Simulation summary

single O dopant replacing a host atom 1.2 Å under the Cu(110) surface, O displaced from the lattice site after relaxation by BEEF-vdW on rescaled rev-vdW-DF2 geometries (remark: the same calculation in rev-vdW-DF2 missed its lab check on pure metals; metastable, as a structure with a displaced host atom lies lower) -> reaction energy for substituting O for Cu, consuming H$_2$O(g) and releasing H$_2$(g) and Cu(s) 1.13 eV, segregation energy relative to the equivalent site 3.7 Å below the surface (negative if this site is favored) -1.41 eV